Fe$_{5}$CoPd$_{3}$Pt (#25) by EAM (force field) -> shear modulus (Hill average) 51.30 GPa, Young's modulus (Hill average) 139.9 GPa, highest zone-centre vibration of the computed cell 253.6 cm⁻¹, energy of mixing from Fe5CoPt4 and Fe5CoPd4 in the Pmmm structure 8.726 meV/atom, Poisson's ratio (Hill average) 0.364, longitudinal speed of sound in a polycrystal 4.670 km/s
Hf$_{4}$ZnGa (#124) by PET-OMat-S (machine-learned potential) -> shear modulus (Hill average) 45.94 GPa, Young's modulus (Hill average) 120.9 GPa, elastic constant C11 167.6 GPa, elastic constant C12 65.04 GPa, elastic constant C13 92.65 GPa, elastic constant C33 147.8 GPa